Computed values

monoclinic HfO2 [#14], tin–vacancy complex (Sn_Hf–v_O), on the O site with 3 Hf neighbours at a mean 2.08 Å, net spin 1 μB at charge +1 and 0 μB at charge 0; DD-r²SCAN + one-dimensional multiphonon theory with HSE06 coupling (remark: one charge is never the lowest (negative U); other routes probably dominate; such values missed their lab check badly, and real capture can be far faster); σn(T = 300 K) for direct multiphonon capture of an electron at a defect of charge +1 1.2e-21 cm²
β-Ga2O3, carbon interstitial, net spin 0 μB at charge +4 and 1 μB at charge +3; HISS + one-dimensional multiphonon theory with HSE06 coupling (remark: one charge is never the lowest (negative U); from an extrapolated curve; near or past the s-wave limit, so it only shows fast capture; such values missed their lab check badly, and real capture can be far faster); σn(T = 300 K) for direct multiphonon capture of an electron at a defect of charge +4 5.2e-12 cm²
4H-SiC, rhenium dopant on a silicon site, on the quasi-cubic site of Si, net spin 1 μB at charge +2 and 2 μB at charge +1; HISS + one-dimensional multiphonon theory with HSE06 coupling (remark: such values missed their lab check badly, and real capture can be far faster); direct multiphonon-emission cross section for valence-band hole capture at 300 K, q = +1 7.4e-19 cm²
InGaZnO4 [P2/m], Al on Zn's site next to a vacancy of O, with its cations ordered, on the O site with 3 In + 1 Zn neighbours at a mean 2.12 Å, net spin 0 μB at charge +3 and 1 μB at charge +2; DD-r²SCAN + one-dimensional multiphonon theory with HSE06 coupling (remark: one charge is never the lowest (negative U); the pair isn't bound at some charges; from an extrapolated curve; near or past the s-wave limit, so it only shows fast capture; such values missed their lab check badly, and real capture can be far faster); σn(T = 300 K) for direct multiphonon capture of an electron at a defect of charge +3 1.6e-11 cm²
Si, substitutional nitrogen, net spin 1 μB at charge 0 and 0 μB at charge -1; HSE06 + one-dimensional multiphonon theory (remark: from an extrapolated curve; other routes probably dominate; such values missed their lab check badly, and real capture can be far faster); direct multiphonon-emission cross section for valence-band hole capture at 300 K, q = -1 3.8e-18 cm²; direct multiphonon-emission cross section for valence-band hole capture at 150 K, q = -1 8.9e-20 cm²; direct multiphonon-emission cross section for valence-band hole capture at 450 K, q = -1 3.3e-17 cm²; direct multiphonon hole capture coefficient at 300 K for the defect in charge state -1 5.9e-11 cm³/s; activation energy of the hole capture cross section near 300 K for charge state -1 0.15 eV
alpha-quartz SiO2 [P3221], C on O's site, net spin 1 μB at charge -1 and 0 μB at charge -2; DD-r²SCAN + one-dimensional multiphonon theory with HSE06 coupling (remark: one vibration describes it poorly; other routes probably dominate; the repulsion is overstated; such values missed their lab check badly, and real capture can be far faster); σn(T = 300 K) for direct multiphonon capture of an electron at a defect of charge -1 9.1e-23 cm²
beta-Si3N4, silver interstitial, net spin 1 μB at charge -2 and 0 μB at charge -3; DD-r²SCAN + one-dimensional multiphonon theory with HSE06 coupling (remark: one charge is never the lowest (negative U); the repulsion is overstated; such values missed their lab check badly, and real capture can be far faster); σn(T = 300 K) for direct multiphonon capture of an electron at a defect of charge -2 3.5e-21 cm²
GaN, gold dopant on a gallium site, net spin 3 μB at charge +1 and 2 μB at charge 0; HSE06 + one-dimensional multiphonon theory (remark: such values missed their lab check badly, and real capture can be far faster); direct multiphonon-emission cross section for valence-band hole capture at 300 K, q = 0 1.9e-15 cm²; direct multiphonon-emission cross section for valence-band hole capture at 150 K, q = 0 1.5e-15 cm²; direct multiphonon-emission cross section for valence-band hole capture at 450 K, q = 0 2.4e-15 cm²; direct multiphonon hole capture coefficient at 300 K for the defect in charge state 0 1.9e-08 cm³/s; activation energy of the hole capture cross section near 300 K for charge state 0 0.01 eV